Simulation summary

isolated Ag adatom on graphene under 3% biaxial tensile strain; rev-vdW-DF2 (remark: the same calculation in r2SCAN+rVV10 missed its lab check on metal adatoms); adsorption energy relative to the free atom (negative = bound): -0.184 eV